First-principles data

Task: estimate the RPBE result for one molybdenum adatom on a 1×1 commensurate niobium overlayer two atomic layers thick on Ta(110) (remark: not checked against measurements; the added element's arrangement is assumed).
Answer: adatom migration barrier for hopping in the most favourable direction 0.350 eV

Q: What does optB86b-vdW on r²SCAN geometries give for interstitial silver (Ag(i)) in WSi2 (space group I4/mmm) (remark: not checked against measurements; may not be converged with the cell's size)?
A: The solution energy of Ag relative to bulk Ag is 6.73 eV.

Q: What does ωB97M-V//ωB97X-D3(BJ) give for the gas-phase dissociative electron attachment e⁻ + ZnCl(NH2) → Zn(NH2) + Cl⁻ (remark: not checked against measurements)?
A: The thermochemical threshold at 0 K is 1.04 eV.

Q: What does DFT-HSE06 give for tellurium replacing oxygen (Te(O)) in baddeleyite-type HfO2 (O sublattice position coordinated by 4 Hf atoms, mean separation 2.20 Å, total spin magnetization 1 μB (charge state +5), 0 μB (charge state +4), metastable state of the +4 defect) (remark: it has rearranged away from the named sites; one charge is never the lowest (negative U); an unsure charge correction)?
A: The ΔQ (+5/+4) is 3.37 amu^½ Å and the largest atom displacement on changing charge state, +5/+4 is 0.27 Å.

Task: estimate the DD-RSH-CAM result for gadolinium replacing yttrium (Gd(Y)) in cubic Y2O3 (24d Wyckoff site with 6 oxygen neighbors, average site–O distance 2.28 Å) (remark: this charge state isn't settled).
Answer: dNN(Gd–O) at q = +2 2.24 Å, off-center displacement of Gd (charge state +2) 0.19 Å, dNN(Gd–O) at q = 0 2.30 Å, off-center displacement of Gd (charge state 0) 0.01 Å, dNN(Gd–O) at q = -1 2.28 Å and off-center displacement of Gd (charge state -1) 0.13 Å

Task: estimate the transition-state theory on optB88-vdW//r²SCAN+rVV10 result for the reaction [C4H9O3P]H* + Ru(EtCp)(dmpd) → [C4H9O3P]Ru(EtCp)* + Hdmpd (Ru(EtCp)(dmpd) = (2,4-dimethylpentadienyl)(ethylcyclopentadienyl)ruthenium) at a full inhibitor layer of butylphosphonic acid (bound by BuPO3H2 + OH* → PC4H10O3* + H2O; 3.4 per nm²), less one molecule per cell, on amorphous SiO2 with 4.1 OH per nm² (1.45 nm² cell, gas at 10 Pa) (remark: not checked against measurements; one patch of a glass that a learned potential made; the slab has a lower form; with estimated vibrations).
Answer: −kB d ln k_des/d(1/T) of the gaseous product at 250 °C 1.90 eV and log10 of the desorption rate constant of the gaseous product in s⁻¹ at 250 °C 1.3

Q: What does r²SCAN-D4//ωB97X-D3(BJ) give for the product complex of the gas-phase reaction SiCl3(CH2CH2CH3) + Si(OH)3(Si(OH)3) → Si(OH)3(SiCl2(CH2CH2CH3)) + SiCl(OH)3 (singlet; second reactant: a molecular model of an oxygen vacancy, which is an Si-Si bond; surface modeled: silica) (remark: not checked against measurements)?
A: The enthalpy change from the free reactants at 298 K is -70.3 kJ mol⁻¹.

Q: What does HSE06 on r²SCAN geometries give for an O atom (neighbours Ga at 1.89 Å (which has 4 O), Zn at 2.07 Å (5 O), In at 2.18 Å (5 O), In at 2.34 Å (6 O); H at 2.25 Å; 2.25 Å from the defect) at interstitial H (charge 0; as H on metal; nearest metals Zn at 1.8 Å, In at 2.4 Å, Zn at 2.5 Å, In at 2.9 Å and Ga at 3.2 Å) in low-density amorphous InGaZnO4 (5.53 g/cm³) (remark: a learned potential made the glass; this form is never the stable one in HSE06)?
A: The s contribution to the local spin moment in the PAW sphere is 0.006 electrons and the l = 1 projected spin population in the atom's PAW augmentation sphere is 0.061 electrons.